| Compound | Case | Method | Remark | ΔE<sub>B</sub>(In 1s, initial state) with respect to the pristine-film In average [eV] | ΔE<sub>B</sub>(In 1s, initial state) with respect to the same site in the defect-free cell [eV] |
|---|---|---|---|---|---|
| amorphous InGaZnO4 | In atom (bonded to 5 O; 3.12 Å from the defect) at interstitial H (charge -1; as a hydroxyl; nearest metals Zn at 2.4 Å, Ga at 2.4 Å, Zn at 2.5 Å, In at 2.7 Å and In at 2.8 Å) | DFT (r2SCAN) | not checked against measurements; a learned potential made the glass; metals trap two of the electrons, and in HSE06 such forms are almost never as stable as charge +1; without the cell's charged background, about 0.2 eV higher per unit of positive charge; with the core hole its sign may differ | -0.26 | -0.18 |